Calculated properties

formula; symmetry; system; functional; remark; result; experiment
Cs2CuAuCl2Br4; I4/mmm; -1% uniaxial strain parallel to [100]; DFT-HSE06; doubtful; hole mass (harmonic mean over directions) 0.433 m_e; -
NbSn4S6Se4; P3m1; +3.6% shear strain between [11-20] and [1-100]; DFT-r2SCAN; -; density of states within about 0.4 eV of the Fermi level 0.173 states/eV per atom; -
CaMnAl6; P4/mmm; -; MACE-MPA-0 (machine-learned potential); doubtful: it relaxed to a cell whose proportions differ from the given one's by over 8%; "elastic constant C44 38.30 GPa; Poisson's ratio (Hill average) 0.298; longitudinal speed of sound in a polycrystal 6.450 km/s; transverse speed of sound in a polycrystal 3.457 km/s; elastic Debye temperature 428.2 K"; -
Lu3O; R-3c; -; MACE-MPA-0 (machine-learned potential); -; lowest optical phonon at the zone centre (negative if imaginary) 69.26 cm⁻¹; -
SrMg2Ti2O7; Cm; Cm-ordered, unlike-pair fraction 50%; DFT-PBEsol; doubtful: it relaxed to a cell whose proportions differ from the given one's by over 8%; mean electron effective mass 1.13 electron masses; -
Fe2InSe2; I4/mmm; -; PET-OMat-S (machine-learned potential); -; volume 20 Å³ per atom; -
NaAlSi; P4/nmm; (001)-plane biaxial strain: -1%; DFT-PBEsol; -; computed band gap 0.0 eV; unstrained NaAlSi (P4/nmm): band gap = 0 eV (a metal, no gap)
Ca2LaRuO6; C2/m; -; DFT-HSE06; -; net magnetic moment 0.3 μB per atom; -
Fe4NiGa5; P4/mmm; -; v2-sregTM; -; net magnetic moment 0.2 μB per atom; -
SnTe; Pnma; -; r2SCAN+rVV10; -; longest distance from Sn to its first shell of neighbours 2.988 Å; -
NaScTe2; R-3m; -; DFT-PBEsol; -; formation energy -1.2 eV per atom; -
MgGeSbAs; P1; -; DFT-PBEsol; -; volume 28 Å³ per atom; -